Calculated properties

With HSE, we obtain for NdTbGaAlO<sub>6</sub> (P2<sub>1</sub>, no. 4) a crystal density of 7.58 g/cm³ and a formation energy with respect to competing phases of 33 meV atom⁻¹.
With GGA-PBEsol, we obtain for Hg<sub>3</sub>Ti<sub>6</sub>N<sub>4</sub> (R-3m, no. 166) a crystal density of 9.31 g/cm³, a formation energy with respect to competing phases of 14 meV atom⁻¹ and a density of states at the Fermi level of 0.37 per eV per atom.
Calculations on BaLaAlHfO<sub>6</sub> (F-43m, no. 216) with r²SCAN yield a crystal density of 7.60 g/cm³, a formation energy with respect to competing phases of 101 meV atom⁻¹ and a cohesive energy E<sub>c</sub> of 6.84 eV/atom.
Calculations on Si5O4Se6 (I-4) with r²SCAN yield a crystal density of 2.69 g/cm³, a formation energy with respect to competing phases of 56 meV atom⁻¹ and a cohesive energy E<sub>c</sub> of 4.79 eV/atom.
Calculations on Ge4TeSe3 (R3m) with r2SCAN+rVV10 yield a crystal density of 5.56 g/cm³, a formation energy with respect to competing phases of 65 meV atom⁻¹ and a cohesive energy E<sub>c</sub> of 3.49 eV/atom.
With r²SCAN, we obtain for kappa-phase Hf<sub>9</sub>Re<sub>4</sub>B a crystal density of 14.98 g/cm³, a formation energy with respect to competing phases of -24 meV atom⁻¹, a cohesive energy E<sub>c</sub> of 7.06 eV/atom and a density of states at the Fermi level of 0.55 per eV per atom.
Calculations on CrTi<sub>23</sub>O<sub>48</sub> (P1, no. 1) with r2SCAN+U yield a crystal density of 3.72 g/cm³ and a formation energy with respect to competing phases of 17 meV atom⁻¹.
With r²SCAN, we obtain for BiGe<sub>24</sub>Si<sub>11</sub>O<sub>71</sub>F (P1, no. 1) a crystal density of 3.47 g/cm³ and a cohesive energy E<sub>c</sub> of 5.33 eV/atom.
Calculations on Na2WO4 (C2/c) with r²SCAN yield a crystal density of 4.89 g/cm³, a formation energy with respect to competing phases of 39 meV atom⁻¹ and a cohesive energy E<sub>c</sub> of 5.37 eV/atom.
With r²SCAN, we obtain for Y2Tc3Ga (P63/mmc) a crystal density of 8.16 g/cm³, a cohesive energy E<sub>c</sub> of 5.32 eV/atom and a density of states at the Fermi level of 0.618 per eV per atom.
With revTPSS, we obtain for Ti<sub>4</sub>GaGe (P-6m2, no. 187) a crystal density of 5.97 g/cm³ and a density of states at the Fermi level of 1.04 per eV per atom.
With r²SCAN, we obtain for Ta<sub>2</sub>W<sub>3</sub>Sn (P4/nmm, no. 129) a crystal density of 15.61 g/cm³, a formation energy with respect to competing phases of 132 meV atom⁻¹, a cohesive energy E<sub>c</sub> of 7.15 eV/atom and a density of states at the Fermi level of 0.63 per eV per atom.
With r²SCAN, we obtain for Co<sub>5</sub>NbTe<sub>4</sub> (Cm, no. 8) a crystal density of 7.89 g/cm³ and a cohesive energy E<sub>c</sub> of 3.93 eV/atom.
With r2SCAN+U, we obtain for Rb<sub>12</sub>AuU<sub>5</sub>Br<sub>36</sub> (P-1, no. 2) a crystal density of 4.36 g/cm³ and a formation energy with respect to competing phases of 12 meV atom⁻¹.
Calculations on CaAl<sub>2</sub>SiO<sub>6</sub> (C2, no. 5) with r²SCAN yield a crystal density of 3.44 g/cm³ and a cohesive energy E<sub>c</sub> of 6.39 eV/atom. As measured, CaAl2SiO6 (diopside type, C2/c) has a density of 3.435 g/cm³ (298 K, X-ray).
Calculations on Be<sub>4</sub>ScTe<sub>6</sub> (P-3m1, no. 164) with r²SCAN yield a crystal density of 5.16 g/cm³, a formation energy with respect to competing phases of 78 meV atom⁻¹, a cohesive energy E<sub>c</sub> of 3.57 eV/atom and a density of states at the Fermi level of 0.19 per eV per atom.